Within HSE06-D3(BJ)//r²SCAN+rVV10, the reaction NH2* + EtOH → OEt* + NH3 (EtOH = ethanol) on non-crystalline Si3N4 with 4.3 surface NH2 and 4.3 surface NH per square nanometer (slab cell with a surface area of 1.16 nm²) (remark: r2SCAN+rVV10 missed its lab check on barriers; its edge-sharing tetrahedra may be unusually reactive; one patch of a glass that a learned potential made; the slab has a lower form) is found to have an activation barrier (from the adsorbed state) of 1.69 eV and a transition-state energy (relative to the separated reactants) of 0.81 eV.
Within r²SCAN with HSE06 band edges, an interstitial chromium atom in diamond (carbon) (remark: a lower state may be missing; less sure for a partly filled d or f shell; a charge may not be stable; the host's gap may be too narrow) is found to have a transition level above valence band (-1/-2) of 5.25 eV and a transition level below conduction band (-1/-2) of 0.05 eV.
the reaction RuCp2* → Ru(cyclo[CCHCHCHCH])(Cp)* + H* on Ru(0001) precovered with 7.5 H per nm² (lateral cell area: 1.59 nm²) was studied in harmonic transition-state theory on r²SCAN+rVV10//rev-vdW-DF2 (remark: the same calculation in rev-vdW-DF2 missed its lab check on clean surfaces' barriers; may be too fast, as any rise to the separated fragments isn't counted), where its log10 of the forward rate constant in s⁻¹ (200 °C) equals 11.6, its log10 of the forward rate constant in s⁻¹ (300 °C) equals 11.8 and its log10 of the forward rate constant in s⁻¹ (400 °C) equals 11.9.
Within optB86b-vdW on r²SCAN geometries, manganese at the titanium position in tetragonal Al1 N2 Ti1 (I4_1/amd, No. 141) (chemically ordered alloy) (remark: not checked against measurements) is found to have a solution energy (against bulk Mn and bulk Ti) of 3.05 eV.